When the initial uptake of (diisopropylamino)silane after the inhibitor butanethiol (100 Pa; a full layer wherever it stays) on bare copper(111) versus amorphous SiO2, OH coverage 4.1 nm⁻² (precursor at 10 Pa) is calculated with transition-state theory on r²SCAN+rVV10 (no better than guessing on published processes) (remark: this method missed its lab check on sticking probabilities; first steps on ideal surfaces, not a film's selectivity; one patch of a glass that a learned potential made; the reference surface relaxed to a lower form; the slab has a lower form; this approach missed its lab check on selectivity; uptake on Cu(111) is rough), the log10 of the relative uptake rate on Cu(111) versus SiO2 at 150 °C is -44.7 and the log10 of the relative uptake rate on Cu(111) versus SiO2 at 250 °C is -36.8.